Computed values

Compound & Symmetry & Functional & Result \\
\hline
C6H4IN3 & P21/c & r2SCAN+rVV10 & calculated E_gap 3.0 eV \\
CoTiWO6 & P-31c & r2SCAN+U shifted to the HSE06 gap & n∞ 2.35; ε∞ 5.53; 589 nm refractive index 2.46; optical anisotropy Δn in the long-wavelength limit 0.193; birefringence value (Δn) at λ = 589 nm 0.218; reciprocal dispersive power 16 \\
TaMo2Cr & F-43m & r2SCAN meta-GGA & μ_0M_s 0.038 T; spin polarization at EF 5 % \\
RhBr2Cl & Fddd & r2SCAN+rVV10 & hole effective mass along c 3.5 m_e; b-axis hole effective mass 3.8 m_e; hole mass along the a-axis 6.8 m_e \\
RbLiTeO3·2H2O & P1 & r2SCAN shifted to the HSE06 gap & optical absorption edge at 1 μm⁻¹ (direct transitions only) 5.63 eV; calculated energy difference ΔE (absorption onset minus band gap) 0.41 eV; optical absorption edge at 10 μm⁻¹ (direct transitions only) 5.67 eV; direct contribution to the absorption coefficient at 589 nm 0.00 per μm; theoretical maximum power conversion efficiency of a 0.5 μm thick solar cell from direct absorption 0.0 % \\
MnIrSi & P-62m & r2SCAN meta-GGA & volume per atom 14 Å3/atom \\
SrAu9Al2 & I41/amd & r2SCAN meta-GGA & Sr-4d N(EF) per eV per Sr atom 0.46; Au-5d N(EF) per eV per Au atom 0.099; Al-3p N(EF) per eV per Al atom 0.51 \\
Pt9Ag3B5 & P-62m & r2SCAN meta-GGA & lightness (L*) 79; a* coordinate in CIELAB color space -1; CIE 1976 b* coordinate 5; metric chroma C*ab 5 \\
Al2SnCl8 & C2/c & r2SCAN+rVV10 & hole DOS effective mass 4.5 m_e; effective valence band density of states (300 K) 2.4e+20 per cm³; energy separation ΔE to the next valence band 0.09 eV \\
HfTi4Rh & C2/m & r2SCAN meta-GGA & shortest Ti–Rh distance 2.55 Å; closest Ti–Ti contact distance 2.68 Å; shortest Hf–Rh distance 2.75 Å \\
LaCeH2Cl4 & P-6m2 & r2SCAN+rVV10 shifted to the HSE06 gap & real part of the refractive index at 589 nm with the electric field perpendicular to c 1.84; index of refraction for c-polarized light (589 nm) 1.73 \\
CrFePd6 & P4/mmm & r2SCAN meta-GGA & largest sphere-integrated spin magnetic moment 3.58 μ_B \\
CaGa2I6 & R3 & r2SCAN+rVV10 & energy separation ΔE to the next valence band 0.62 eV \\
LaZn2 & Imma & r2SCAN meta-GGA & mean interband ε″ (800–2500 nm) 38 \\
BaAu2Te2S6 & P-1 & r2SCAN+rVV10 & ΔEf -0.4 eV/atom \\
GaNpSn2Br8 & P2/m & r2SCAN+U & volume per atom 36 Å3/atom \\
C20H22Ag2F12O4S4 & P-1 & r2SCAN+rVV10 & electron DOS effective mass 20 m_e; effective density of states in the conduction band at 300 K 2.3e+21 per cm³; CB1–CB2 separation 0.00 eV; effective mass (holes) 18 m_e; hole DOS effective mass 11 m_e; effective valence band density of states (300 K) 9.5e+20 per cm³ \\
LaCeBe26 & F432 & r2SCAN meta-GGA & n(La 5d) per atom summed over filled states 2.2; occupied La 5d band center relative to the Fermi level -2.52 eV; n(La 4f) per atom summed over filled states 0.1; occupied La 4f band center relative to the Fermi level -2.09 eV; n(Ce 5d) per atom summed over filled states 2.3; occupied Ce 5d band center relative to the Fermi level -2.50 eV \\
SnSb3Te6 & Cm & r2SCAN+rVV10 & elastic stiffness C46 4.1 GPa \\
SrCu2In3 & Cmcm & r2SCAN meta-GGA & zz component of the Sr electric-field-gradient tensor in its principal axis system 2.33 ×10²¹ V/m²; electric field gradient asymmetry η at the strontium nucleus 0.42; magnitude of CQ(Sr) 17.2 MHz; highest-frequency Sr NQR line 2.82 MHz; zz component of the Cu electric-field-gradient tensor in its principal axis system -1.45 ×10²¹ V/m²; electric field gradient asymmetry η at the copper nucleus 0.41 \\
Tl2PbNpCl8 & P2/m & r2SCAN+rVV10 & total magnetic moment per atom 0.2 μB per atom \\
C12H30Cl3CoN6 & R-3 & r2SCAN+rVV10 & mean Bader effective charge QB of N -1.07 e; mean Bader effective charge QB of H 0.14 e; mean Bader effective charge QB of Co 1.23 e; mean Bader effective charge QB of C 0.28 e; mean Bader effective charge QB of Cl -0.79 e \\
Cs3BiU2S9 & P-3m1 & r2SCAN+rVV10 & hole effective mass mh* in the (001) plane 0.69 m_e; hole effective mass along c 0.87 m_e \\
Hf3NiCu2Al3 & P-62m & r2SCAN meta-GGA & density of states at the Fermi level with spin-orbit coupling 0.39 per eV per atom; spin-orbit-corrected cohesive energy E_coh 5.12 eV/atom \\